{"formula": "beta-gallium sesquioxide", "sg": "No. 12", "case": "Zn–F complex (Zn_{Ga}–F_{O}), charge +1, spin 1/2, on the Ga site with 4 O at a mean 1.84 Å and the O site with 3 Ga at a mean 1.91 Å, about C1 symmetry, nucleus: F with 1 Zn at 2.02 Å and 2 Ga at 2.07 to 2.10 Å, part of the defect, 3.1 Å from the atom with the most spin", "xc": "r²SCAN on HSE06 geometries", "remark": "in a test radical the isotropic part was over 25% off the all-electron value", "a_iso(¹⁹F) [MHz]": -5.38, "axial component b of the fluorine-19 hyperfine interaction (A∥ = a_iso + 2b) [MHz]": 3.06}